First-principles data

Within r2SCAN, an O atom (bonded to 1 In and 2 Ga; 3.26 Å from the defect) at interstitial H (charge -1; as a hydroxyl; nearest metals Ga at 2.4 Å, Zn at 2.5 Å, Zn at 2.5 Å, In at 2.6 Å and In at 3.1 Å) in amorphous InGaZnO4 of low density (5.24 g/cm³) (remark: not checked against measurements; a learned potential made the glass; metals trap two of the electrons, and in HSE06 such forms are almost never as stable as charge +1; includes a lasting rearrangement of the glass; without the cell's charged background, about 0.2 eV higher per unit of positive charge; with the core hole its sign may differ) is found to have an initial-state O 1s core-level binding energy shift relative to the O average in the defect-free film of 0.25 eV and an O 1s BE shift (initial state only, same atom, defective minus pristine) of -0.09 eV.